Calculated properties

the gas-phase reaction Mo(CH2CHCH2)4 → Mo(CH2CHCH2)3 + CH2CHCH2 by ωB97M(2)//PBE0-D3(BJ) (remark: not checked against measurements; far from the other functionals) => enthalpy of reaction at 298 K 241.1 kJ mol⁻¹
non-crystalline HfO2 with 6.7 surface OH groups per square nanometer, reaction [C2H5S]* + HfCl4 → Cl* + [C2H5S]HfCl3 at a full inhibitor layer of ethanethiol (bound by EtSH + OH* → C2H5S* + H2O; 3.3 per nm²), less one molecule per cell,, 1.19 nm² slab cell, gas phase at 10 Pa by transition-state theory on ωB97M-V//r2SCAN+rVV10 (remark: not checked against measurements; in the adsorbed product the ligand only bridges to the surface; one patch of a glass that a learned potential made; with estimated vibrations) => E_A (Arrhenius) for volatile product desorption at 250 °C 1.73 eV, log10 of the desorption rate constant of the gaseous product in s⁻¹ at 250 °C 3.3
substrate-free ZrO2 film 6 cation layers thick, cut parallel to the (001) plane of the monoclinic P21/c crystal, 1 O replaced by NH on each surface per 27 Å² cell by one-shot HSE06 on r2SCAN+rVV10 orbitals and geometries (remark: this method missed its lab check; sensitive to the arrangement of H; the k-mesh can miss a band edge) => IP (bulk VBM, average of both sides) 7.38 eV
CH2NH2* dissociation into CH2* and NH2* on Co(0001) by harmonic transition-state theory on rev-vdW-DF2 (remark: this method missed its lab check on barriers) => log10 of the forward rate constant in s⁻¹ at 200 °C 4.1, log10 of the forward rate constant in s⁻¹ at 300 °C 5.7, log10 of the forward rate constant in s⁻¹ at 400 °C 6.8, log10 k_b (s⁻¹ per site, unit coverages) at 300 °C 3.2